Task: estimate the DFT (r2SCAN) result for a substitutional Er dopant in diamond cubic elemental silicon (defect charge +1, Er relaxes away from the ideal site) (remark: rough, as its electronic state depends on the k-points; sensitive to a small gap between the defect's levels).
Answer: k_stretch(Er–Si) for the 2 nearest Si neighbouring Er or its starting site 6.6 eV/Å² and k_stretch(Er–Si) for the 3rd–4th closest Si to Er among those adjacent to it or to its initial site 5.1 eV/Å²